First-principles data

When Cu3AsSe4 in I-42m is calculated with r²SCAN, the average linear coefficient of thermal expansion (CTE) at 100 K is 6.7 ppm/K, the average linear coefficient of thermal expansion (CTE) at 200 K is 10.5 ppm/K, the average linear coefficient of thermal expansion (CTE) at 300 K is 11.5 ppm/K, the average linear coefficient of thermal expansion (CTE) at 400 K is 11.9 ppm/K, the average linear coefficient of thermal expansion (CTE) at 500 K is 12.2 ppm/K and the average linear coefficient of thermal expansion (CTE) at 700 K is 12.6 ppm/K.
We ran r²SCAN+rVV10 on CdI2-type RhTe2 and found that its average linear coefficient of thermal expansion (CTE) at 100 K is 10.4 ppm/K, its average linear coefficient of thermal expansion (CTE) at 200 K is 12.3 ppm/K, its average linear coefficient of thermal expansion (CTE) at 300 K is 12.8 ppm/K, its average linear coefficient of thermal expansion (CTE) at 400 K is 13.0 ppm/K, its average linear coefficient of thermal expansion (CTE) at 500 K is 13.1 ppm/K and its average linear coefficient of thermal expansion (CTE) at 700 K is 13.3 ppm/K.
We ran r²SCAN+rVV10 on SrPtSb in P-6m2 and found that its average linear coefficient of thermal expansion (CTE) at 100 K is 10.1 ppm/K, its average linear coefficient of thermal expansion (CTE) at 200 K is 11.8 ppm/K, its average linear coefficient of thermal expansion (CTE) at 300 K is 12.2 ppm/K, its average linear coefficient of thermal expansion (CTE) at 400 K is 12.4 ppm/K, its average linear coefficient of thermal expansion (CTE) at 500 K is 12.5 ppm/K and its average linear coefficient of thermal expansion (CTE) at 700 K is 12.7 ppm/K.
We ran r²SCAN on KZn2(BO3)Cl2 in R32 and found that its average linear coefficient of thermal expansion (CTE) at 100 K is 6.3 ppm/K, its average linear coefficient of thermal expansion (CTE) at 200 K is 9.3 ppm/K, its average linear coefficient of thermal expansion (CTE) at 300 K is 10.3 ppm/K, its average linear coefficient of thermal expansion (CTE) at 400 K is 10.9 ppm/K and its average linear coefficient of thermal expansion (CTE) at 500 K is 11.2 ppm/K.
We ran r²SCAN on A15 Mo3Al in Pm-3n and found that its average linear coefficient of thermal expansion (CTE) at 1000 K is 6.9 ppm/K and its average linear coefficient of thermal expansion (CTE) at 1300 K is 7.0 ppm/K.
When AlB2-type MgB2 in P6/mmm is calculated with r²SCAN, the average linear coefficient of thermal expansion (CTE) at 1000 K is 12.5 ppm/K.
We ran r²SCAN on L12 Pd3Sn in Pm-3m and found that its average linear coefficient of thermal expansion (CTE) at 1000 K is 14.8 ppm/K.
When γ-Nb4N3 in I4/mmm is calculated with r²SCAN, the average linear coefficient of thermal expansion (CTE) at 1000 K is 8.5 ppm/K and the average linear coefficient of thermal expansion (CTE) at 1300 K is 8.6 ppm/K.